Formula; Symmetry; System; Functional; Remark; Result
AlN; -; N self-interstitial adjacent to a Ga dopant on an Al site, charge -3, atom: Ga with 4 N at 1.93 to 1.97 Å, part of the defect; PBEsol ΔSCF on r2SCAN geometries; such values missed their lab check, which had only other elements; Ga 2p XPS chemical shift vs. Ga on the Al site (q = 0) -1.45 eV
Ga-Zn-O in the amorphous phase (Ga:Zn at. ratio 1:5); -; "O atom (bonded to 1 Ga and 3 Zn; 3.11 Å from the defect) at an O vacancy (charge +2; the missing O was bonded to 1 Ga and 3 Zn; nearest metals Zn at 2.3 Å, Zn at 2.4 Å, Zn at 2.5 Å, Ga at 3.1 Å and Zn at 3.4 Å)"; r2SCAN; "such values missed their lab check; a learned potential made the glass; includes a lasting rearrangement of the glass"; "C_Q(¹⁷O) 2.26 MHz; electric field gradient asymmetry parameter 0.36"
an O vacancy in amorphous In-Ga-Zn oxide (In:Ga:Zn = 1:3:6); -; mean over 10 sites with 1 Ga + 3 Zn around the O site, Fermi level at the conduction band minimum, against ½O2; HSE06; "a learned potential made the glass; not checked against measurements"; formation energy in charge state +2 3.91 eV
Si; -; K substitutional, q = 0, 1 unpaired e⁻, off-site K; r2SCAN + T-matrix and Boltzmann transport; "this method missed its lab check; leaves out scattering by the defect's spin or reorientation; rough, as an atom is too loosely held to be harmonic"; "κph (T = 300 K, n_def = 1 × 10¹⁷ cm⁻³) 164 W/m-K; phonon thermal conductivity at room temperature and a defect density of 1 × 10¹⁸ cm⁻³ 155 W/m-K; 300 K lattice thermal conductivity at a defect density of 1E19 cm-3 116 W/m-K; κ_latt(300 K) at a defect concentration of 1×10²⁰ cm⁻³ 52.2 W/m-K"
monoclinic HfO2; P21/c; Os on Hf's site, charge -3, spin 1/2, about C1 symmetry, nucleus: Os with 4 O at 1.97 to 2.09 Å and 1 Hf at 2.62 Å, part of the defect and with the most spin; r2SCAN on HSE06 geometries; this charge is never the stable one; net unpaired spin inside the atomic Voronoi polyhedron 0.868 electrons
amorphous In-Ga-Zn-O (In:Ga:Zn = 3:1:1); -; "O atom (of a hydroxyl; neighbours Ga at 1.93 Å (which has 5 O), Ga at 2.11 Å (6 O), In at 2.62 Å (6 O); H at 0.982 Å; 0.98 Å from the defect) at interstitial H (charge +1; as a hydroxyl; nearest metals Ga at 2.4 Å, In at 2.6 Å, Ga at 2.6 Å, In at 2.9 Å and In at 2.9 Å)"; r2SCAN with a full core hole; "such values missed their lab check; a learned potential made the glass"; "E_onset(with defect) − E_onset(without defect) for the same atom's O K-edge absorption 1.73 eV; ΔE_centroid (O K-edge XAS, relative to the same atom without the defect) 0.75 eV"
ZrSiO4; I41/amd; Al on Si's site next to interstitial H, charge -1, spin 1/2, about C1 symmetry; PBEsol on HSE06 geometries; this charge is never the stable one; "spin population summed over all Al atoms 0.00 electrons; spin population summed over all H atoms 0.01 electrons; spin population summed over all O atoms 0.20 electrons; spin population summed over all Si atoms 0.03 electrons; spin population summed over all Zr atoms 0.76 electrons"
formation of [La(C2H4NO2)2(H2O)5]⁺ from [La(C2H4NO2)(H2O)8]²⁺ and C2H4NO2⁻ with release of 3 H2O in aqueous solution; -; ligand, in any protonation state: glycinate; PBE0-D3(BJ)/SMD//B3LYP-D4 with no outer waters; "the same calculation in ωB97M-V/SMD missed its lab check; the method's mean absolute error on like measurements is 10.0 log units"; log10 of the stability constant at 25 °C 9.2
wurtzite GaN; P63mc; Li on Ga's site next to O on N's site, net spin 1 μB at charge 0 and 0 μB at charge -1; HSE06; "from an extrapolated curve; such barriers missed their lab check, and real ones can be far lower"; "Marcus-theory energy barrier to electron capture, initial charge 0 1.10 eV; classical hole capture barrier at charge -1 from the configuration coordinate diagram 0.01 eV; nonradiative hole capture barrier in the Marcus approximation, charge state -1 before capture 0.00 eV"
dissociation of adsorbed H2O into adsorbed OH and H on Ir(111) at an EtCp precoverage of 1.9 nm⁻²; -; 1.61 nm² surface supercell; RPBE//rev-vdW-DF2; -; "reaction barrier measured from the adsorbed reactant 1.00 eV; Ea of the reverse step, with the products adsorbed apart as the reference 0.86 eV; transition-state energy referenced to the vapor-phase reactant 1.01 eV"
individual Nb atom on a free-standing 1H-WS2 membrane with a hole of one W atom and the six S atoms bonded to it; -; -; rev-vdW-DF2 on r2SCAN+rVV10 geometries; "not checked against measurements; the empty opening is metastable; leaving the opening costs more"; ΔE‡ for passage through the sheet, relative to the landing site 0.25 eV
ZB ZnO containing indium dopants on 12.5% of cation sites and compensating cation vacancies at a site fraction of 6.25%; -; zero pressure, one Zn39In6O48 SQS; PBEsol; not checked against measurements; a-axis length 4.571 Å
Si2N2O; Cmc21; Cr on Si's site, net spin 3 μB at charge -3 and 4 μB at charge -4; HISS; "one charge is never the lowest (negative U); the same atoms are lower as another defect; the spin is unsure; an unsure charge correction; such barriers missed their lab check, and real ones can be far lower"; "classical electron-capture energy barrier from the crossing of the configuration-coordinate curves, initial charge -3 0.00 eV; Marcus-theory energy barrier to electron capture, initial charge -3 0.00 eV"
CoSi; P213; B20 structure, in shear on (001) along [010], other stresses relaxed; r2SCAN; this method missed its lab check; "theoretical shear strength at the first true-stress peak 16.8 GPa; ratio of ideal shear strength to shear modulus 0.124"
reaction Ru(cymene)(chd)* → Ru(cymene)* + chd* on Ru(10-15) precovered with 5.9 NH per nm²; -; 1.69 nm² cell, chd: 1,3-cyclohexadiene, cymene: p-cymene; RPBE//rev-vdW-DF2; "the layer rearranges into a higher form than its reference, and a lower one may exist; the search may have missed a lower arrangement of the layer; the top lies below the separated reactants or products"; "transition-state energy referenced to the vapor-phase reactant 1.60 eV; coverage-induced shift of the transition-state energy from its clean-surface value, both relative to the gas phase 3.43 eV"
InAlP2 (P-4m2) doped with germanium to 6.8×10²⁰ cm⁻³ (6.25% of the indium sites); -; ordered alloy, periodic dopants in charge state q = 0, undoped lattice parameters from r2SCAN, w/o SOC; r2SCAN; not checked against measurements; "theoretical mean energy of the majority-spin Ge s level in the gap above the valence band edge 1.61 eV; theoretical bottom of the Ge s in-gap level in the majority-spin channel, referenced to the valence band maximum 1.52 eV; theoretical upper edge of the majority-spin Ge s in-gap level relative to the VBM 1.67 eV; percent occupancy of the majority-spin Ge s level in the forbidden gap 96 %; Ge projection of the majority-spin Ge s-like in-gap band 27 %"